Q: What does r2SCAN give for fresnoite-type V3K2O8(201) (remark: may be polar)?
A: The surface energy is 0.53 J/m².

Task: estimate the r²SCAN+rVV10 result for trigonal Sn6CsTe8(2-1-11) (P-3, No. 147) (remark: perhaps lowered by a distortion).
Answer: surface energy 0.31 J/m²

Task: estimate the r2SCAN result for the (100) surface of Mn3Fe13 (Amm2).
Answer: surface energy 2.17 J/m²

Q: What does r²SCAN+rVV10 give for orthorhombic Cd11Na3(011) (Immm, No. 71)?
A: The surface energy is 0.56 J/m².

Task: estimate the r²SCAN+rVV10 result for orthorhombic Y3SiTe2(105) (Immm, No. 71).
Answer: surface energy 0.79 J/m²

Q: What does r2SCAN give for cubic ZnNiSb(100) (F-43m, No. 216) (spin polarization neglected)?
A: The surface energy is 1.25 J/m².

Task: estimate the r2SCAN result for the (100) surface of SmPd2Ge (Pnma).
Answer: surface energy 1.35 J/m²

Task: estimate the r²SCAN+rVV10 result for triclinic TaBi3O7(111) (P-1, No. 2).
Answer: surface energy 0.76 J/m²